Relaxed structures from a DFT study of Cu on Ga's site at the Ga core of the 30° Shockley partial in GaP (F-43m)

They can include metastable forms and reference structures, such as a clean host or a free molecule. Learned potentials proposed many of the starting structures, and made any amorphous part.

The defect in the dipole's cell (CuGa287P288, charge -2), relaxed in r2SCAN:
576
Lattice="20.6184 -18.908 0.9328 19.5518 18.908 -0.8187 0 0 15.4207" pbc="T T T"
P 12.013 9.037 -0.338
Ga 27.629 9.835 -0.27
P 16.535 5.893 -0.171
Ga 25.447 6.68 -0.187
P 18.74 9.034 -0.155
P 25.416 9.034 -0.196
Ga 14.256 9.819 -0.223
P 14.278 12.186 -0.202
P 21.081 2.743 -0.057
Ga 16.598 3.534 -0.107
Ga 23.295 3.531 -0.077
P 23.23 5.89 -0.136
Ga 18.765 6.675 -0.138
Ga 20.968 9.819 -0.147
P 20.97 12.178 -0.117
Ga 16.519 12.97 -0.129
Ga 23.194 12.967 -0.139
P 23.214 15.322 -0.066
Ga 14.627 0.386 0.042
P 16.572 15.332 -0.049
Ga 18.814 16.131 -0.02
P 12.472 -0.449 0.119
Ga 21.207 0.384 0.057
Ga 12.495 -2.815 0.261
Ga 25.842 -2.746 0.253
P 28.169 -6.676 0.399
Ga 10.324 -6.057 0.434
P 10.348 -3.748 0.444
P 30.434 -3.447 0.41
Ga 30.404 -5.829 0.489
P 8.075 -6.735 0.576
Ga 5.875 -2.782 0.711
Ga 32.722 -2.692 0.781
P 5.921 -0.416 0.91
Ga 3.766 0.407 0.951
P 32.87 -0.369 1.074
P 39.591 -0.408 1.059
Ga 37.395 0.393 1.109
P 4.059 2.763 1.17
Ga 6.344 3.507 1.268
P 6.389 5.882 1.343
Ga 33.15 3.642 1.408
P 33.218 5.983 1.462
Ga 8.642 6.646 1.512
Cu 30.984 0.642 1.593
P 10.99 2.681 1.637
P 30.999 2.841 1.602
Ga 28.771 6.726 1.618
P 28.751 9.069 1.635
Ga 10.891 9.851 1.564
P 9.223 -0.617 1.653
Ga 13.215 3.516 1.739
P 13.163 5.884 1.663
P 26.565 5.906 1.733
Ga 15.399 6.672 1.742
P 15.384 9.036 1.718
Ga 24.306 9.821 1.74
P 17.736 2.748 1.842
Ga 26.617 3.546 1.779
P 19.891 5.891 1.797
Ga 22.113 6.676 1.789
P 22.084 9.033 1.776
Ga 17.62 9.819 1.77
P 17.631 12.181 1.798
P 24.302 12.174 1.769
Ga 19.864 12.969 1.82
P 24.413 2.744 1.856
Ga 19.954 3.533 1.856
P 19.904 15.328 1.896
Ga 22.132 16.131 1.885
P 15.702 -0.405 1.999
P 22.344 -0.402 1.994
P 29.083 -0.355 2.04
Ga 11.323 0.348 1.992
Ga 17.893 0.391 1.979
Ga 24.561 0.384 1.966
P 18.002 -16.144 2.108
Ga 20.227 -15.346 2.088
P 20.243 -3.541 2.112
Ga 15.793 -2.764 2.116
Ga 22.466 -2.76 2.12
P 20.294 -12.983 2.163
Ga 15.877 -12.164 2.21
Ga 22.528 -12.201 2.183
P 15.877 -9.812 2.238
P 22.55 -9.837 2.207
Ga 18.096 -9.035 2.199
P 18.074 -6.679 2.184
P 24.78 -6.697 2.231
Ga 13.627 -5.928 2.241
Ga 20.296 -5.899 2.174
P 13.599 -3.575 2.192
P 26.986 -3.544 2.214
Ga 11.434 -9.097 2.347
Ga 24.788 -9.062 2.261
Ga 27.015 -5.903 2.299
Ga 9.217 -2.904 2.323
Ga 29.213 -2.68 2.261
P 29.278 -9.876 2.4
P 11.432 -6.766 2.356
P 31.526 -6.675 2.449
Ga 6.969 -5.943 2.522
Ga 33.775 -5.914 2.648
P 6.981 -3.598 2.587
P 33.82 -3.551 2.717
Ga 36.077 -2.769 2.816
Ga 7.233 0.32 2.795
P 2.672 -0.409 2.853
Ga 0.494 0.401 2.902
P 36.243 -0.402 3.013
Ga 34.034 0.415 2.977
P 7.516 2.675 3.181
P 34.239 2.778 3.29
Ga 32.101 6.73 3.411
Ga 9.796 3.424 3.507
Ga 29.882 3.656 3.47
P 9.778 5.824 3.465
P 29.871 5.993 3.546
P 12.015 9.038 3.516
Ga 12.013 6.655 3.566
Ga 14.256 9.824 3.633
Ga 27.636 9.844 3.576
P 14.371 2.74 3.703
P 27.718 2.774 3.716
Ga 16.595 3.531 3.75
P 16.536 5.892 3.684
P 23.232 5.892 3.717
Ga 18.765 6.674 3.717
Ga 25.448 6.688 3.663
P 18.743 9.034 3.699
P 25.42 9.042 3.657
Ga 20.971 9.821 3.707
P 14.274 12.194 3.653
P 20.978 12.18 3.735
Ga 16.516 12.973 3.726
Ga 23.204 12.975 3.711
Ga 27.826 0.408 3.824
P 21.078 2.744 3.796
Ga 23.29 3.533 3.772
P 16.565 15.336 3.805
P 23.241 15.33 3.777
Ga 18.807 16.132 3.837
P 19.006 -0.4 3.921
P 25.636 -0.406 3.94
Ga 14.549 0.383 3.892
Ga 21.212 0.386 3.905
P 21.324 -16.14 4.009
Ga 23.574 -15.351 4.036
Ga 16.901 -15.344 4.05
Ga 19.115 -2.758 4.029
P 12.365 -0.424 3.963
P 16.962 -12.979 4.124
P 23.64 -12.987 4.112
Ga 19.186 -12.194 4.099
P 19.201 -9.831 4.126
Ga 21.43 -9.05 4.131
P 21.414 -6.689 4.113
Ga 16.953 -5.901 4.112
Ga 23.646 -5.911 4.142
P 16.904 -3.545 4.055
P 23.595 -3.55 4.073
Ga 12.461 -2.783 4.101
Ga 25.827 -2.762 4.101
Ga 25.893 -12.228 4.195
P 25.916 -9.853 4.201
Ga 14.759 -9.043 4.177
P 14.74 -6.691 4.169
P 12.546 -9.838 4.265
Ga 28.158 -9.064 4.304
P 28.164 -6.684 4.254
Ga 10.305 -5.96 4.27
Ga 30.405 -5.862 4.347
P 10.287 -3.627 4.263
P 30.415 -3.477 4.257
P 8.078 -6.72 4.425
Ga 5.911 -2.757 4.552
Ga 32.683 -2.761 4.638
P 6.025 -0.404 4.711
Ga 3.845 0.386 4.757
P 39.543 -0.406 4.924
P 32.941 -0.393 4.952
Ga 37.342 0.4 4.964
P 4.079 2.75 5.014
Ga 6.37 3.47 5.111
P 6.4 5.859 5.187
Ga 30.935 0.637 5.332
Ga 33.202 3.615 5.252
P 33.203 5.96 5.324
P 30.967 2.922 5.438
Ga 8.648 6.638 5.361
Ga 10.893 9.845 5.421
P 9.079 -0.556 5.501
P 10.984 2.678 5.5
P 13.164 5.882 5.519
Ga 28.757 6.745 5.483
P 28.745 9.087 5.494
Ga 13.202 3.512 5.596
Ga 26.598 3.558 5.631
P 26.557 5.915 5.59
Ga 15.398 6.671 5.596
Ga 22.113 6.675 5.644
P 15.387 9.036 5.57
P 22.085 9.033 5.631
Ga 17.622 9.82 5.622
Ga 24.306 9.824 5.595
P 17.638 12.181 5.648
P 24.303 12.177 5.622
P 17.732 2.747 5.699
P 24.398 2.748 5.711
Ga 19.951 3.53 5.713
P 19.891 5.89 5.652
Ga 19.871 12.971 5.67
P 19.92 15.331 5.741
Ga 22.153 16.135 5.726
P 15.666 -0.399 5.843
P 28.954 -0.394 5.831
Ga 17.868 0.39 5.828
Ga 24.504 0.389 5.836
Ga 20.221 -15.347 5.945
P 22.305 -0.407 5.858
Ga 11.164 0.318 5.866
P 17.988 -16.141 5.965
P 20.291 -12.984 6.019
Ga 22.527 -12.2 6.039
P 18.066 -6.684 6.045
Ga 20.288 -5.905 6.033
P 13.568 -3.551 6.04
P 20.232 -3.546 5.973
Ga 15.77 -2.756 5.969
Ga 22.453 -2.765 5.978
Ga 15.869 -12.177 6.067
P 15.868 -9.822 6.098
P 22.551 -9.836 6.062
Ga 24.79 -9.061 6.114
Ga 18.089 -9.042 6.058
P 24.783 -6.694 6.085
Ga 13.612 -5.905 6.095
P 26.985 -3.536 6.072
Ga 29.233 -2.747 6.132
Ga 11.421 -9.059 6.198
P 11.407 -6.718 6.196
Ga 27.021 -5.905 6.156
Ga 9.174 -2.759 6.194
P 29.28 -9.882 6.254
P 31.527 -6.68 6.311
Ga 6.967 -5.928 6.373
P 6.978 -3.592 6.442
Ga 33.774 -5.909 6.506
P 33.809 -3.536 6.588
Ga 36.075 -2.771 6.673
P 2.718 -0.404 6.672
Ga 7.303 0.315 6.715
Ga 0.53 0.399 6.729
P 36.218 -0.401 6.884
Ga 34.014 0.433 6.986
P 7.508 2.689 7.059
P 34.226 2.79 7.176
P 9.779 5.832 7.322
Ga 32.091 6.737 7.275
Ga 9.781 3.435 7.354
Ga 29.861 3.629 7.422
P 29.868 5.974 7.392
Ga 12.013 6.657 7.42
P 12.018 9.039 7.373
Ga 27.628 9.86 7.432
P 16.535 5.892 7.539
Ga 25.443 6.689 7.525
P 25.417 9.044 7.514
Ga 14.259 9.824 7.484
P 14.282 12.193 7.502
P 14.365 2.741 7.559
P 27.692 2.778 7.567
Ga 16.587 3.53 7.606
Ga 23.287 3.534 7.636
P 23.228 5.893 7.576
Ga 18.764 6.673 7.572
P 18.744 9.035 7.554
Ga 20.972 9.822 7.562
P 20.979 12.181 7.59
Ga 16.526 12.971 7.576
Ga 23.204 12.977 7.563
P 23.24 15.333 7.633
Ga 27.815 0.428 7.725
P 21.074 2.743 7.656
P 16.583 15.333 7.651
Ga 18.829 16.132 7.684
P 12.337 -0.41 7.818
P 18.972 -0.4 7.782
P 25.629 -0.404 7.769
Ga 14.521 0.382 7.75
Ga 21.183 0.384 7.771
P 21.335 -16.142 7.854
Ga 23.585 -15.355 7.874
Ga 16.902 -15.344 7.912
P 23.593 -3.551 7.925
P 16.882 -3.54 7.91
Ga 19.097 -2.758 7.886
P 16.959 -12.981 7.982
P 23.646 -12.99 7.961
Ga 19.186 -12.197 7.955
Ga 25.899 -12.23 8.033
P 19.202 -9.835 7.981
Ga 21.431 -9.053 7.986
Ga 14.748 -9.037 8.033
P 14.722 -6.682 8.023
P 21.415 -6.691 7.966
Ga 16.939 -5.898 7.969
Ga 23.646 -5.913 7.996
Ga 12.435 -2.762 7.963
Ga 25.821 -2.76 7.964
P 25.919 -9.855 8.051
P 12.529 -9.819 8.118
P 28.166 -6.684 8.111
Ga 10.291 -5.924 8.126
P 10.258 -3.595 8.116
P 30.424 -3.47 8.131
Ga 28.161 -9.066 8.156
Ga 30.407 -5.859 8.206
P 8.072 -6.709 8.279
Ga 5.91 -2.759 8.404
Ga 32.693 -2.705 8.523
P 6.019 -0.399 8.58
Ga 3.845 0.394 8.607
P 39.603 -0.407 8.762
Ga 37.403 0.398 8.803
P 32.841 -0.35 8.892
P 4.075 2.758 8.866
Ga 6.354 3.508 8.953
P 6.394 5.885 9.043
Ga 33.16 3.611 9.143
P 33.201 5.957 9.18
Ga 8.647 6.645 9.214
P 30.948 2.891 9.327
Ga 28.756 6.751 9.333
P 28.742 9.094 9.341
Ga 10.895 9.848 9.277
P 10.976 2.687 9.354
P 13.162 5.884 9.375
P 26.56 5.911 9.446
Ga 15.397 6.671 9.45
P 15.388 9.036 9.424
P 9.078 -0.54 9.512
Ga 13.195 3.515 9.45
Ga 26.61 3.551 9.52
P 19.887 5.887 9.509
Ga 22.11 6.674 9.504
P 22.082 9.032 9.488
Ga 17.623 9.821 9.477
Ga 24.303 9.823 9.452
P 17.64 12.183 9.505
P 24.297 12.176 9.479
Ga 19.874 12.974 9.525
P 28.879 -0.395 9.65
P 17.724 2.745 9.557
P 24.406 2.748 9.57
Ga 19.946 3.527 9.572
P 19.926 15.335 9.6
Ga 22.161 16.137 9.584
P 15.623 -0.396 9.719
P 22.321 -0.407 9.705
Ga 11.164 0.336 9.736
Ga 17.839 0.387 9.697
Ga 24.525 0.389 9.692
P 18.003 -16.143 9.816
Ga 20.234 -15.35 9.793
P 20.234 -3.546 9.821
Ga 15.753 -2.753 9.831
Ga 22.457 -2.765 9.833
P 20.297 -12.987 9.872
Ga 15.866 -12.178 9.924
Ga 22.532 -12.204 9.89
P 15.869 -9.823 9.946
P 22.552 -9.84 9.916
Ga 18.09 -9.043 9.91
P 18.068 -6.686 9.892
P 24.779 -6.699 9.939
Ga 20.29 -5.905 9.885
P 13.546 -3.541 9.903
P 26.972 -3.545 9.928
Ga 24.79 -9.064 9.965
Ga 13.599 -5.895 9.955
Ga 27.015 -5.909 10.012
Ga 29.201 -2.721 9.98
Ga 30.933 0.633 9.97
P 29.282 -9.875 10.111
Ga 11.411 -9.032 10.06
P 11.384 -6.679 10.066
Ga 9.16 -2.759 10.064
P 31.534 -6.677 10.165
Ga 6.961 -5.936 10.228
P 6.974 -3.601 10.297
Ga 33.785 -5.915 10.355
P 33.837 -3.551 10.429
Ga 36.103 -2.779 10.522
P 2.757 -0.402 10.547
Ga 7.25 0.368 10.542
Ga 0.556 0.398 10.6
P 36.325 -0.419 10.716
Ga 34.137 0.367 10.793
P 7.479 2.722 10.905
P 34.248 2.754 11.018
Ga 32.097 6.738 11.125
Ga 9.762 3.435 11.198
P 9.773 5.832 11.181
P 12.016 9.037 11.23
Ga 29.891 3.703 11.278
P 29.86 6.027 11.253
Ga 12.009 6.655 11.276
Ga 14.258 9.819 11.339
Ga 27.633 9.85 11.291
P 14.352 2.735 11.416
P 27.734 2.759 11.431
P 16.529 5.887 11.395
P 23.233 5.891 11.431
Ga 18.76 6.672 11.429
Ga 25.449 6.687 11.383
P 18.741 9.034 11.41
P 25.419 9.043 11.37
Ga 20.97 9.822 11.418
P 14.282 12.186 11.358
P 20.978 12.183 11.447
Ga 16.523 12.969 11.435
Ga 23.205 12.976 11.422
P 21.08 2.743 11.51
Ga 16.582 3.525 11.464
Ga 23.294 3.531 11.495
P 16.582 15.33 11.515
P 23.245 15.336 11.497
Ga 18.823 16.13 11.541
P 19.003 -0.401 11.621
P 25.619 -0.406 11.648
Ga 14.475 0.378 11.643
Ga 21.212 0.385 11.623
Ga 27.814 0.377 11.606
P 21.338 -16.141 11.712
Ga 23.585 -15.354 11.729
Ga 19.109 -2.758 11.736
P 12.254 -0.415 11.739
Ga 16.904 -15.348 11.762
P 16.965 -12.983 11.834
P 23.647 -12.988 11.819
Ga 19.189 -12.197 11.807
P 19.204 -9.835 11.833
Ga 21.432 -9.053 11.84
P 21.416 -6.692 11.82
Ga 16.949 -5.901 11.817
P 23.594 -3.553 11.781
P 16.896 -3.545 11.753
Ga 12.428 -2.764 11.84
Ga 25.823 -2.76 11.826
Ga 25.895 -12.214 11.89
P 25.919 -9.842 11.907
Ga 14.757 -9.04 11.882
P 14.734 -6.688 11.865
Ga 23.647 -5.914 11.852
P 12.542 -9.826 11.954
Ga 28.163 -9.056 12.012
P 28.173 -6.674 11.964
Ga 10.268 -5.89 12.017
P 10.22 -3.527 12.032
P 30.44 -3.448 11.968
P 8.065 -6.713 12.139
Ga 30.413 -5.839 12.055
Ga 5.926 -2.785 12.264
Ga 32.735 -2.735 12.363
P 6.101 -0.42 12.449
Ga 3.894 0.394 12.494
Ga 31.019 0.627 12.465
P 39.601 -0.408 12.618
P 33.077 -0.414 12.739
Ga 37.408 0.4 12.674
P 4.078 2.761 12.727
Ga 6.343 3.534 12.81
P 6.39 5.901 12.9
Ga 33.192 3.608 12.977
P 33.213 5.957 13.025
Ga 8.645 6.653 13.07
Ga 10.892 9.856 13.13
P 10.938 2.663 13.22
P 30.993 2.879 13.151
P 13.149 5.867 13.233
Ga 28.757 6.749 13.206
P 28.745 9.088 13.204
Ga 13.186 3.492 13.31
P 26.563 5.903 13.302
Ga 15.389 6.662 13.307
P 15.381 9.029 13.281
P 22.081 9.03 13.342
Ga 17.618 9.816 13.334
Ga 24.302 9.816 13.308
P 24.292 12.169 13.339
P 17.735 2.746 13.407
P 24.415 2.745 13.427
Ga 19.954 3.53 13.424
Ga 26.626 3.538 13.359
P 19.889 5.889 13.363
Ga 22.112 6.673 13.356
P 17.634 12.179 13.363
Ga 19.867 12.97 13.383
Ga 22.146 16.135 13.443
P 15.69 -0.407 13.537
P 29.088 -0.334 13.504
Ga 17.886 0.389 13.53
P 19.915 15.331 13.458
Ga 20.231 -15.346 13.65
P 22.333 -0.404 13.572
Ga 24.544 0.386 13.575
P 18.003 -16.139 13.674
P 20.298 -12.982 13.727
Ga 22.533 -12.198 13.745
P 18.072 -6.684 13.746
Ga 20.294 -5.903 13.739
P 13.583 -3.569 13.738
P 20.239 -3.544 13.675
Ga 15.782 -2.764 13.676
Ga 22.461 -2.763 13.69
Ga 11.171 0.342 13.731
Ga 15.873 -12.176 13.775
P 15.874 -9.821 13.799
P 22.555 -9.833 13.772
Ga 24.794 -9.054 13.824
Ga 18.094 -9.041 13.764
P 24.79 -6.687 13.795
Ga 13.621 -5.921 13.8
P 27.005 -3.519 13.779
Ga 29.248 -2.678 13.83
Ga 11.424 -9.073 13.893
P 11.415 -6.735 13.885
Ga 27.028 -5.887 13.866
P 29.281 -9.871 13.966
P 31.528 -6.67 14.02
Ga 6.958 -5.961 14.094
Ga 9.167 -2.888 14.073
Ga 33.783 -5.921 14.212
P 6.951 -3.62 14.179
P 33.835 -3.567 14.292
Ga 36.09 -2.771 14.381
P 2.73 -0.402 14.392
Ga 0.535 0.4 14.447
Ga 7.067 0.386 14.466
P 36.307 -0.409 14.583
Ga 34.115 0.406 14.705
P 9.161 -0.605 14.789
P 7.457 2.724 14.757
P 34.247 2.784 14.886
P 9.766 5.834 15.037
Ga 32.099 6.73 14.973
Ga 9.758 3.442 15.074
Ga 29.922 3.611 15.137
P 29.881 5.965 15.094
Ga 12.007 6.655 15.133
P 14.376 2.735 15.267
P 27.74 2.765 15.285
P 19 -0.4 15.48
P 25.732 -0.388 15.492
Ga 27.982 0.41 15.479
P 21.333 -16.14 15.569
Ga 23.579 -15.351 15.591
Ga 16.903 -15.339 15.622
P 16.904 -3.547 15.611
P 23.608 -3.542 15.634
Ga 19.115 -2.758 15.591
P 16.969 -12.975 15.69
P 23.644 -12.987 15.674
Ga 19.191 -12.192 15.662
P 19.207 -9.829 15.689
Ga 14.758 -9.047 15.737
Ga 21.435 -9.047 15.695
P 14.739 -6.694 15.723
P 21.421 -6.685 15.675
Ga 16.953 -5.903 15.673
Ga 23.654 -5.905 15.706
Ga 25.892 -12.219 15.755
P 12.542 -9.833 15.809
P 25.917 -9.846 15.767
Ga 28.16 -9.056 15.868
